DFT results

crystal	symmetry	method	result
Pd2BaSi2	P4/nmm, tetragonal	MACE-MPA-0 (machine-learned potential)	isotropic shear modulus μ (Hill approximation) 24.41 GPa; Hill Young's modulus E_H 59.99 GPa; elastic stiffness coefficient c11 106.3 GPa; elastic stiffness coefficient c12 19.08 GPa; elastic stiffness coefficient c13 24.51 GPa; elastic stiffness coefficient c33 32.86 GPa
Ta3WAs4	P-1	MACE-MPA-0 (machine-learned potential)	isotropic shear modulus μ (Hill approximation) 77.82 GPa; Hill Young's modulus E_H 204.1 GPa; highest Γ-point phonon frequency of the simulation cell 200.9 cm-1; total energy with respect to the Cc-ordered phase 0.146 meV per atom; isotropic Poisson ratio (VRH) 0.312; longitudinal sound speed in the polycrystalline material 4.785 km/s